First-principles data

Compound & Symmetry & Method & Result \\
\hline
AuH3SI3 & Pc & r²SCAN+rVV10 & EFG V$_{zz}$ (S) -12.4 ×10²¹ V/m²; S-site field-gradient asymmetry parameter 0.36; unsigned quadrupole coupling constant (QCC) of S 20.7 MHz; position of the highest-frequency peak in the sulfur NQR spectrum 10.6 MHz \\
La$_{5}$Rh$_{2}$Au$_{5}$ intermetallic & C2/m & r²SCAN & resistivity × MFP, worst axis 33.2 ×10⁻¹⁶ Ω m² \\